First-principles data

[PBEsol] Hf7TiO16 [F-43m]: calculated VBM–CBM gap = 3.56 eV
[PBEsol] ZrTiInC [P6_3mc]: calculated VBM–CBM gap = 0.00 eV